DFT results

IrSbS (space group Pmn2_1), (100) facet, 3.8 Å film
functional: LAK
electron affinity: 4.45 eV

ordered Ga0.5Al0.5N (space group P3m1), (11-20) facet, 4.7 Å film
functional: PBEsol
electron affinity: 3.90 eV

indium nitride (InN), (10-10) facet, 9.2 Å film
functional: r2SCAN
electron affinity: 4.74 eV
measured: InN (P63mc): electron affinity = 5.8 eV (approximate)

gallium aluminum oxide (GaAlO3) (space group R3c), (11-20) facet, 4.9 Å film
functional: HSE06@PBE
electron affinity: 4.62 eV